Computed values

Cu2MgO4 (space group Imma) was studied in r²SCAN+U, where its E<sub>f</sub> equals -1.17 eV/atom.